Al2NiPtIr2 in P4mm, tetragonal was studied in GGA-PBEsol, where its lowest zone-center optical phonon frequency (negative if imaginary) equals 88.75 1/cm.

Within HSE06, Zn4YMg in Immm, orthorhombic is found to have a lowest zone-center optical phonon frequency (negative if imaginary) of -62.45 1/cm.

Within r²SCAN, Sn2AgYS4 in P2/m, monoclinic (+1% strain applied along the [001] axis) is found to have a calculated smallest direct gap of 1.057 eV.

WSnCaO6 in P312, trigonal was studied in MS-PBEl, where its E_form equals -2.1 eV/atom.

In2Au in Fm-3m, cubic was studied in GGA-PBEsol, where its density of states within about 0.4 eV of the Fermi energy equals 0.331 states/eV per atom.

CdNaP in P6_3/mmc, hexagonal was studied in r2SCAN50, where its calculated smallest direct gap equals 3.332 eV.

ordered Al0.5In0.5Sc in P4/mmm, tetragonal was studied in r²SCAN (remark: doubtful: differences from other cells or methods may come from unequal k-meshes, smearings or other settings; without LO-TO splitting), where its highest Γ-point phonon frequency equals 279 1/cm.

Within SevenNet-l3i5 (machine-learned potential), Au6TeSe6 in R-3m, rhombohedral is found to have an E_form of 0.0 eV/atom.

Within PET-OMAD-S (machine-learned potential), W2ZrHfGe2 in I4mm, tetragonal is found to have a B_0 of 171 GPa.

Ag2Sr2PAs in P-6m2, hexagonal (pressure: 2 GPa) was studied in r2SCAN0, where its volume equals 23 Å^3/atom.

Within MS2, TaMoCo2 in Pmmm (remark: doubtful: it includes the strain energy of another functional's geometry) is found to have an E_form of 0.0 eV/atom.

Within rVV10, ordered In0.5Al0.5P in I-42d, tetragonal (-3% biaxial strain parallel to (001)) is found to have a strain energy per atom of 14.52 meV/atom and an average of the two in-plane principal stresses (tension taken as positive) of -3.400 GPa.